First-principles data

C diffusion along the Ir(111)/Si-terminated 3C-SiC(111) coincidence interface, 4:3 lattice match, 30° rotation, strains of 1.9% and 1.9% in SiC; DFT (PBEsol) (remark: the same calculation in r2SCAN missed its lab check; an idealized interface); migration barrier of the interstitial C (along [-101]) 1.42 eV; migration barrier of the interstitial C (along [1-21]) 1.42 eV